Calculated properties

Task: estimate the r2SCAN with HSE06 band edges result for H_i in ordered Ga0.75Al0.25P (P-43m) (an ordered alloy) (remark: a lower state may be missing).
Answer: (+1/−1) charge transition level above the VBM 1.29 eV and (+1/−1) charge transition level below the CBM 1.00 eV

Q: What does r2SCAN+rVV10 on rev-vdW-DF2 geometries give for an ordered monolayer of the alcohol C8H18O (R-OH → RO* + H*, R = octyl, H* on a surface anion) on bare α-Al2O3(1-102) slab (2.74 molecules per nm², 2 per cell) (remark: this kind of calculation missed its lab check; such changes were mostly too negative)?
A: The vacuum level shift ΔE_vac on coating, excluding band bending is -0.49 eV.

Q: What does PBEsol on rescaled r2SCAN geometries give for a freestanding (110) thin film (t = 0.42 nm) of zirconium trialuminide (I4/mmm) (D023 structure, 3 atomic layers, both faces Al-terminated) (remark: not checked against measurements; partly reconstructed from the ideal cut)?
A: The energy per atom relative to the bulk crystal at 0 K (excess atoms referenced to Al metal) is 0.717 eV/atom and the excess energy normalised by nominal surface area (T = 0 K, extra atoms referred to aluminum metal) is 1.42 J/m².

Q: What does PBEsol ΔSCF on HSE06 geometries give for a Hf atom (bonded to 5 O at 2.00 to 2.13 Å and 1 F at 2.35 Å; bonded to the added F; 3.3 Å into the amorphous HfO2 from the interface) at an O vacancy with added F (charge +1; 2.3 Å into the amorphous HfO2 from the interface) in a stack of a-HfO2/a-In2O3 stack (remark: atoms' shifts narrowly missed their lab check; one small model of the interface; the frozen core made Hf's shifts 21% too large in test molecules)?
A: The ΔEB(Hf 4f) relative to the same atom in the defect-free system is 0.30 eV, the Hf 4f binding-energy shift excluding final-state screening, vs. the same atom with no defect is 0.31 eV and the final-state term of ΔEB(Hf 4f) relative to the same atom in the defect-free model is -0.01 eV.

Q: What does r2SCAN+rVV10 give for the band of the O-H stretch of weakly hydrogen-bonded OH bonded to Si (the higher in wavenumber of 2 such; 4 modes per cell) at the reacting site after the step O-MoOCl3* + H2O → O-MoOCl2(OH)* + HCl (earlier: MoOCl4 binds at O-H and loses Cl as HCl) on α-cristobalite SiO2(101) with 4.9 single silanols per nm² (1.6 nm² cell) (remark: the product may have lower forms)?
A: The avg. bond length (stretching bonds) is 0.967 Å, the bond-projected interatomic force constant in Cartesian coordinates is 47.9 eV/Å² and the H-bond length d(H···O) is 2.43 Å.

Task: estimate the HISS result for Os_Ti in rutile titanium dioxide (net spin 2 μB at charge +2 and 3 μB at charge +1) (remark: depends on the cell's size; such values missed their lab check).
Answer: classical (Franck-Condon) emission energy for radiative electron capture at charge +2 1.72 eV and E_abs for electron photoemission to the conduction band from q = +1 (vertical) 3.63 eV

Task: estimate the PBE0-D3(BJ)//ωB97X-D3(BJ) result for the reactant complex of the gas-phase ligand exchange RuHCl(CO)3 + BH3 → RuH2(CO)3 + BH2Cl (singlet) (remark: not checked against measurements).
Answer: relative enthalpy at 298 K (vs. separated reactants) -70.0 kJ mol⁻¹

Task: estimate the rev-vdW-DF2//r2SCAN+rVV10 result for the reaction AlCl3(g) → AlCl2* + Cl* (dissociative adsorption; AlCl2 goes to the N atom and Cl to the In atom) at two top atoms that face each other across a trough (bare In and bare N) on clean InN(10-10) (1.61 nm² cell) (remark: r2SCAN+rVV10 missed its lab check on barriers).
Answer: activation barrier relative to the adsorbed state 0.37 eV, saddle-point energy relative to the separated reactants -2.99 eV and Ea,rev 0.53 eV

Q: What does r2SCAN+rVV10 on rev-vdW-DF2 geometries give for an ordered monolayer of the phosphonic acid C11H26NO3P (R-PO(OH)2 → RPO3H* + ½ H2, R = 11-aminoundecyl) on bare Mo(110) (4.09 molecules per nm², 2 per cell) (remark: this kind of calculation missed its lab check; such changes were mostly too negative)?
A: The coating-induced work function change is -3.02 eV.

Q: What does r2SCAN on HSE06 geometries give for the C_Si–P_Si complex in 4H-silicon carbide (P63mc) (4H polytype, charge 0, spin 1/2, on the quasi-cubic site of Si and the quasi-cubic site of Si, about C1 symmetry, nucleus: P with 4 C at 1.71 to 1.84 Å, part of the defect, 3.53 Å from the atom with the most spin) (remark: this charge is never the stable one; the isotropic part lacks core polarization)?
A: The isotropic ³¹P hyperfine coupling constant is -8.26 MHz and the anisotropic part of the ³¹P hyperfine tensor, (A∥ − a_iso)/2 is -0.62 MHz.

Task: estimate the HISS result for Ga on Hf's site next to a vacancy of O in HfZrO4 (Pc) (on the O site with 2 Hf + 1 Zr neighbours at a mean 2.11 Å, net spin 1 μB at charge 0 and 0 μB at charge -1) (remark: one charge is never the lowest (negative U); one vibration describes it poorly; such values missed their lab check).
Answer: S (q = 0, from the q = -1 geometry) 69, effective phonon energy at charge 0, 0/-1 configuration coordinate 24 meV, S (q = -1, from the q = 0 geometry) 77, effective phonon energy at charge -1, 0/-1 configuration coordinate 19 meV and spectral width of the emission at T = 0 K (e⁻ capture, initial q = 0) 0.44 eV

Q: What does transition-state theory on ωB97M-V//r2SCAN+rVV10 give for the reaction O-H* + InMe3 → O-InMe2* + CH4 (first ligand exchange) on Si0.5Ge0.5(100), with OH on each dimer's Si and H on its Ge, on alternate sides of the row (1.22 nm² cell) (remark: r2SCAN+rVV10 missed its lab check on barriers; one random arrangement of the alloy)?
A: The log10(rate/s⁻¹) per free site from the gas at 1 Torr, 100 °C is 0.8, the log10(rate/s⁻¹) per free site from the gas at 1 Torr, 200 °C is 0.5, the log10(rate/s⁻¹) per free site from the gas at 1 Torr, 300 °C is 0.2, the log10(rate/s⁻¹) per free site from the gas at 1 Torr, 400 °C is 0.1, the log10 k (s⁻¹) for barrier crossing from the adsorbed state, 100 °C is 1.3 and the log10 k (s⁻¹) for barrier crossing from the adsorbed state, 200 °C is 3.7.

Q: What does HSE06 ΔSCF on r2SCAN geometries give for a Ga atom (neighbours O at 1.80, 1.81, 2.03 and 2.03 Å; nearest metal Ga at 2.76 Å; 2.16 Å from the defect) at an O vacancy (charge +2; the missing O was bonded to 3 Ga; nearest metals Ga at 2.2 Å, Ga at 2.3 Å, Ga at 2.3 Å, Ga at 3.4 Å and In at 3.4 Å) in amorphous In-Ga oxide (In:Ga = 1:5) (remark: not checked against measurements; a learned potential made the glass; without the cell's charged background, about 0.2 eV higher per unit of positive charge)?
A: The Ga 2p BE shift vs. mean Ga BE of the defect-free film is 0.64 eV.

Q: What does PBE0-D3(BJ) on r2SCAN+rVV10 geometries give for the reaction Ge-Se + HF → Ge-F + H-Se of one molecule with one Ge-Se bond in amorphous GeSe (at one 2.37 Å bond picked for a low transition state, with the attacked Ge bonded to 2 Se and 2 Ge, and the leaving Se to 2 Ge at an angle of 113° to the bond) (remark: not checked against measurements; a learned potential made the glass)?
A: The energy of the unreacted molecule adjacent to the bond vs. the isolated molecule and guest-free glass is -0.28 eV.

Task: estimate the binary-encounter-Bethe (BEB) theory on G0W0 levels//ωB97X-D3(BJ) result for gaseous SeMe(NiPr2) (name: (diisopropylamido)(methyl)selenium) (remark: not checked against measurements).
Answer: Maxwellian EII rate coefficient at kT_e = 2 eV 1.1e-15 m³/s, Maxwellian EII rate coefficient at kT_e = 3 eV 7.3e-15 m³/s, Maxwellian EII rate coefficient at kT_e = 5 eV 4.3e-14 m³/s and Maxwellian EII rate coefficient at kT_e = 10 eV 2.1e-13 m³/s

Task: estimate the DFT-r2SCAN result for diffusion of interstitial Cl in tantalum nitride (P-6m2) (at rest Cl takes a site of N and pushes that atom out, at the highest saddle for diffusion in three dimensions, Cl next to 1 N, host N displaced off the lattice sites).
Answer: shortest chlorine-nitrogen distance 1.61 Å, Cl–vacancy distance (vacancy on the nearest ideal N site) 0.83 Å and jump length of Cl 0.98 Å

Q: What does rev-vdW-DF2 give for ScCl3 on Al/Sc-terminated Al3Sc(111) in the presence of preadsorbed CH3CH(CH2)CH3 (3.4 × 10¹⁴ cm⁻²) (1.16 nm² cell) (remark: the layer rearranges into a higher form than its reference, and a lower one may exist)?
A: The smallest bond length between Sc of the adsorbate and Al of the surface is 2.84 Å, the smallest bond length between Cl of the adsorbate and Sc of the surface is 2.61 Å and the length of the longest Sc-Cl bond within the adsorbed species is 2.49 Å.

Q: What does DFT-r2SCAN give for a Ga atom (with a share of the trapped electrons; neighbours O at 1.82, 1.86, 1.92 and 1.94 Å; nearest metal In at 3.01 Å; 1.99 Å from the defect) at an O vacancy (charge 0; the missing O was bonded to 1 In and 2 Ga; nearest metals Ga at 1.7 Å, Ga at 2.0 Å, In at 2.4 Å, In at 2.9 Å and Ga at 3.7 Å) in amorphous oxide of In and Ga in the atomic ratio 2:1 (remark: a learned potential made the glass; it may ionize in a larger cell)?
A: The change in s-orbital occupation in the atomic sphere relative to the same atom in the defect-free structure is 0.05.

Q: What does RPBE//rev-vdW-DF2 give for the cleavage of AlI3* into AlI2* and I* on the (110) face of Al/Ni-terminated NiAl predosed with 1.2 iPr-amd per square nanometre (1.64 nm² cell, iPr-amd: N,N'-diisopropylacetamidinate) (remark: a bond is so stretched that an adsorbate may be little more than its pieces; an adsorbed state may be short-lived; it may split as it lands; no saddle was found on the path; the reactant is unbound in this method, so this means little; the top lies below the separated reactants or products)?
A: The activation energy along the proposed path, from the adsorbed reactant is -0.36 eV.

Task: estimate the r2SCAN ΔSCF result for a Ga atom (with a share of the trapped electrons; neighbours O at 1.94, 1.95, 2.03 and 2.05 Å; nearest metal Ga at 2.47 Å; 2.64 Å from the defect) at interstitial H (charge -1; as a hydroxyl; nearest metals Zn at 2.4 Å, Zn at 2.5 Å, Ga at 2.6 Å, Zn at 2.7 Å and Ga at 2.9 Å) in amorphous oxide of Ga and Zn in the atomic ratio 1:1 (remark: not checked against measurements; a learned potential made the glass; metals trap two of the electrons; without the cell's charged background, about 0.2 eV higher per unit of positive charge).
Answer: Ga 2p BE shift vs. mean Ga BE of the defect-free film -0.44 eV

Task: estimate the rev-vdW-DF2 result for Pd_Si in TaSi2(10-12) (Si termination, depth 0.4 Å).
Answer: height of Pd relative to the top atomic plane of the clean surface -0.17 Å, shift of Pd from its lattice site 0.22 Å, shortest Pd–Si distance 2.56 Å, shortest Pd–Ta distance 2.73 Å, Bader charge on Pd -0.58 e and max. host atom displacement 0.13 Å

Task: estimate the harmonic transition-state theory on optB88-vdW//rev-vdW-DF2 result for the reaction N2O* → N2* + O* on Ir(111) precovered with 7.8 Cl per nm² (1.03 nm² cell) (remark: the same calculation in rev-vdW-DF2 missed its lab check on clean surfaces' barriers; the layer rearranges into a higher form than its reference, and a lower one may exist; the search may have missed a lower arrangement of the layer).
Answer: log₁₀ of the forward rate constant kf (s⁻¹) at 200 °C 6.6, log₁₀ of the forward rate constant kf (s⁻¹) at 300 °C 7.2, log₁₀ of the forward rate constant kf (s⁻¹) at 400 °C 7.7, log₁₀(k_−1/s⁻¹), reverse step, per site with θ = 1 for each reacting adsorbate, T = 300 °C -3.5 and log10 of the reactive uptake coefficient at 300 °C, excluding site blocking by the layer -5.2

Q: What does HSE06 on r2SCAN geometries give for a Zn atom (neighbours O at 1.91, 1.95 and 2.09 Å; H at 1.68 Å; nearest metal In at 3.03 Å; 1.68 Å from the defect) at an O vacancy holding one H (charge 0; as H on metal; the missing O was bonded to 1 In, 1 Ga and 2 Zn; nearest metals Zn at 1.8 Å, Ga at 1.9 Å, Zn at 2.1 Å, In at 2.6 Å and Zn at 3.3 Å) in amorphous In-Ga-Zn oxide (In:Ga:Zn = 4:2:3) (remark: not checked against measurements; a learned potential made the glass; it may ionize in a larger cell; the isotropic part lacks core polarization; this form is never the stable one in HSE06)?
A: The Fermi contact term a_iso for ⁶⁷Zn is 6.7 MHz, the ⁶⁷Zn hyperfine tensor eigenvalue closest to zero is 4.6 MHz, the ⁶⁷Zn hyperfine tensor eigenvalue of second-largest magnitude is 5.6 MHz and the largest-magnitude principal value of the ⁶⁷Zn hyperfine tensor is 9.8 MHz.

Q: What does rev-vdW-DF2 with HSE06 band edges give for Te_Sb in ordered AlSb0.125As0.875 (F-43m) (an ordered alloy, with the pure elements as reservoirs) (remark: not checked against measurements)?
A: The formation energy (EF = Eg/2) is -0.56 eV and the equilibrium charge state for a mid-gap Fermi level is 1 e.

Q: What does DFT-r2SCAN give for a Zn atom (neighbours O at 1.93, 2.05 and 2.31 Å; H at 1.60 Å; nearest metal Ga at 2.83 Å; 1.6 Å from the defect) at interstitial H (charge -1; as H on metal; nearest metals Zn at 1.6 Å, Zn at 1.8 Å, Zn at 2.9 Å, In at 3.3 Å and Ga at 3.5 Å) in a-InGaZnO (In:Ga:Zn = 1:2:1) (remark: such values missed their lab check; a learned potential made the glass; usually not the lowest form at this charge; includes a lasting rearrangement of the glass; the sign means little, as η is near 1)?
A: The ⁶⁷Zn quadrupolar coupling constant C_Q is -27.9 MHz and the EFG asymmetry parameter η is 0.96.

Task: estimate the r2SCAN with half a core hole result for an O atom (neighbours Ga at 1.86 Å (which has 4 O), Zn at 2.10 Å (4 O), Zn at 2.19 Å (4 O), In at 2.19 Å (5 O); 2.37 Å from the defect) at an O vacancy (charge 0; the missing O was bonded to 2 In, 1 Ga and 1 Zn; nearest metals In at 1.9 Å, In at 2.2 Å, Ga at 2.4 Å, Zn at 3.0 Å and Zn at 3.4 Å) in a-InGaZnO (In:Ga:Zn = 2:1:3) (1 eV broadening, energy scale calibrated to ZnO's measured peak) (remark: not checked against measurements; a learned potential made the glass; includes a lasting rearrangement of the glass).
Answer: O K-edge absorption intensity at the top of peak 1 of 3 (as a cross section) 1.24 Mb, O K-edge XAS peak cross-section (peak 2 of 3) 0.81 Mb and oxygen K-edge X-ray absorption cross section at peak 3 of 3 0.41 Mb

Task: estimate the r2SCAN+rVV10 on rescaled r2SCAN geometries result for P_i in vanadium disilicide (P6222) (most stable site, P next to 4 Si and 4 V, P taken from P2 gas) (remark: not checked against measurements).
Answer: solution energy E_sol excluding zero-point energy 2.92 eV and E_sol incl. r2SCAN ZPE 2.97 eV

Q: What does HISS give for Cl on O's site in amorphous Ga-Zn oxide (Ga:Zn = 5:1) (at an O site originally bonded to Ga at 1.85 Å, Ga at 1.85 Å, Ga at 1.89 Å, Fermi level at the conduction band minimum, against ½Cl2 and ½O2) (remark: a learned potential made the glass; not checked against measurements; one site in one model; the ion has left its site, so it's more like an interstitial near a neutral vacancy)?
A: The E_form, charge state -1 is 3.03 eV.

Q: What does r2SCAN+rVV10 give for the reaction NH3 → NH2* + H* (dissociative adsorption) on clean titanium (0001) surface (1.19 nm² cell) (remark: this method missed its lab check on barriers; r2SCAN+rVV10's magnetism here may be an artefact)?
A: The activation barrier relative to the adsorbed state is 0.47 eV, the saddle-point energy relative to the separated reactants is -0.53 eV and the Ea,rev is 2.02 eV.

Task: estimate the DFT-PBEsol result for an atom of molybdenum in place of silicon at the coincidence boundary between Si-terminated (111) CoSi2 and N-terminated (0001) TaN of the WC structure type (one solute atom per 0.86 nm², matched at 7:12 surface cells, rotated by 10.9°, TaN strained by -2.2% and -2.2%) (remark: the same calculation in r2SCAN missed its lab check; an idealized interface, with no sites tried inside the TaN; a lower structure may exist; the clean interface may be only metastable; the conductor would break within itself first; the fracture surfaces are metastable).
Answer: Rice-Wang strengthening energy per solute atom (positive = strengthening, negative = embrittling), solute remaining on the TaN surface 0.22 eV

Task: estimate the harmonic transition-state theory on r2SCAN+rVV10//rev-vdW-DF2 result for HCOOH(ads) → CHOH(ads) + O(ads) on Ru(0001) with 1.3 nm⁻² of preadsorbed hexafluoroacetylacetonate (1.59 nm² cell, hfac: hexafluoroacetylacetonate) (remark: the same calculation in rev-vdW-DF2 missed its lab check on clean surfaces' barriers).
Answer: log₁₀(k_−1/s⁻¹), reverse step, per site with θ = 1 for each reacting adsorbate, T = 300 °C -2.0

Q: What does HSE06 on r2SCAN geometries give for a Zn atom (bonded to 4 O at 1.96 to 2.00 Å) in a-InGaZnO (In:Ga:Zn = 2:1:2) (defect-free, quenched sample 6) (remark: such values missed their lab check; a learned potential made the glass)?
A: The ⁶⁷Zn quadrupolar coupling constant C_Q is 12.0 MHz.